hexagonal GaN, v_{Ga} defect, charge 0, spin 3/2, about C3v symmetry, nucleus: N with 4 Ga at 1.94 to 1.96 Å, 3.03 Å from the atom with the most spin, mean of 9 alike by DD-PBE0 on HSE06 geometries -> isotropic part of the nitrogen-14 hyperfine tensor 0.81 MHz, axial part b of the ¹⁴N hyperfine interaction (A∥ = a_iso + 2b) 0.65 MHz, e²Qq/h (¹⁴N) 0.09 MHz, Voronoi spin population of the atom 0.033 electrons
β-N₄Si₃, v_{N}–Ti_{Si} complex, charge -3, spin 1, on the N site with 3 Si at a mean 1.74 Å, about Cs symmetry, nucleus: N with 3 Si at 1.71 to 1.83 Å, 3.76 Å from the atom with the most spin, mean of 2 alike by PBEsol on HSE06 geometries (remark: the ground state is unsure) -> isotropic part of the nitrogen-14 hyperfine tensor 6.27 MHz, axial part b of the ¹⁴N hyperfine interaction (A∥ = a_iso + 2b) 0.32 MHz, e²Qq/h (¹⁴N) -2.11 MHz, Voronoi spin population of the atom 0.021 electrons
sinoite (N₂OSi₂), Cu_{Si} defect, charge +1, spin 2, about C1 symmetry, nucleus: N with 2 Si at 1.74 to 1.75 Å and 1 Cu at 1.97 Å, 1.97 Å from the atom with the most spin by PBEsol on HSE06 geometries -> isotropic part of the nitrogen-14 hyperfine tensor 10.8 MHz, axial part b of the ¹⁴N hyperfine interaction (A∥ = a_iso + 2b) 5.10 MHz, e²Qq/h (¹⁴N) 1.75 MHz, Voronoi spin population of the atom 0.700 electrons
w-AlN, Hᵢ–v_{N} complex, charge -1, spin 1/2, about C1 symmetry, nucleus: N with 4 Al at 1.85 to 1.94 Å, 4.85 Å from the atom with the most spin by DD-PBE0 on HSE06 geometries -> isotropic part of the nitrogen-14 hyperfine tensor 16.1 MHz, axial part b of the ¹⁴N hyperfine interaction (A∥ = a_iso + 2b) 1.49 MHz, e²Qq/h (¹⁴N) -0.31 MHz, Voronoi spin population of the atom 0.037 electrons